- bilayer of GaSe-type Ga2SSe (S-Ga-Ga-Se from the bottom) on PtSe2 with its upper layer shifted 7/12 of the cell's long diagonal from AbC CbbC stacking, stacking letters from the bottom up, uppercase anions and lowercase cations, common strained lattice, AbC AccA at a shift of 1/3: r²SCAN+rVV10 (remark: not checked against measurements) energy relative to AbC AccA stacking 6.41 meV per unit cell, interlayer spacing between the facing atomic planes 3.206 Å, electrostatic potential step (vacuum above minus below) 294.2 mV
- bilayer of GaSe-type GaInS2 (S-In-Ga-S from the bottom) on PtSe2 in AbC CbbC stacking, stacking notation starts at the bottom, capitals mark anions, common in-plane lattice imposed on the layers: rev-vdW-DF2 (remark: not checked against measurements; sensitive to the choice of valence shells) energy relative to AbC AccA stacking 83.77 meV per unit cell, interlayer spacing between the facing atomic planes 3.671 Å
- antiparallel bilayer of GaSe-type AlSe on HfSe2 midway between AbC AccA and AbC BaaB stacking, stacking notation starts at the bottom, capitals mark anions, common in-plane lattice imposed on the layers: r²SCAN+rVV10 (remark: not checked against measurements) energy relative to AbC AccA stacking 18.30 meV per unit cell, interlayer spacing between the facing atomic planes 3.378 Å, electrostatic potential step (vacuum above minus below) 61.5 mV